DFT results

Within HSE06, a defect pair of an aluminum-site vacancy and substitutional calcium on the aluminum site in sapphire (aluminum(III) oxide) (charge -3, spin 1/2, about C1 symmetry, nucleus: Al with 6 O at 1.82 to 1.97 Å, 3.86 Å from the atom with the most spin) (remark: the isotropic part lacks core polarization) is found to have a principal ²⁷Al hyperfine value (smallest in size) of 11.2 MHz, a principal ²⁷Al hyperfine value (middle in size) of 11.3 MHz and a principal ²⁷Al hyperfine value (largest in size) of 22.8 MHz.